Simulation summary

Task: estimate the PBE0 result for Ca₂₄Mg₇PtO₃₂ (C2/m).
Answer: magnetic moment 0.03 μB/atom

Q: What does r2SCAN+U give for Co₆O₇(OH)₅ (P1) (remark: the magnetic order is undecided)?
A: The magnetic moment is 0.04 μB/atom.

Q: What does r2SCAN+rVV10 give for As₂TeSe₂ (Pnma)?
A: The magnetic moment is 0.00 μB/atom.

Q: What does r2SCAN give for LiCoPt2 (P4/mmm) (remark: the magnetic order is undecided)?
A: The magnetic moment is 0.00 μB/atom.

Task: estimate the r2SCAN result for Ti₆Ni₁₇Si₇ (I4mm).
Answer: magnetic moment 0.00 μB/atom

Q: What does r2SCAN+rVV10 give for Ca₄PdSe₃ (R3̄m)?
A: The magnetic moment is 0.00 μB/atom.

Q: What does r2SCAN give for TaNi₂Pd (P4mm)?
A: The magnetic moment is 0.00 μB/atom.

Task: estimate the r2SCAN+rVV10 result for PbSnTe₂ (P4/mmm).
Answer: magnetic moment 0.00 μB/atom

Task: estimate the r2SCAN result for fluorite-type PtGa₂ (Fm3̄m).
Answer: magnetic moment 0.00 μB/atom

Q: What does r2SCAN give for AuTi15O32 (P-1)?
A: The magnetic moment is 0.00 μB/atom.

Task: estimate the r2SCAN result for Na₂SrAl₂SiO₄(PO₄)₂ (I4₁/acd).
Answer: magnetic moment 0.00 μB/atom

Task: estimate the r2SCAN result for La2O2(CN2) (Cmce).
Answer: magnetic moment 0.00 μB/atom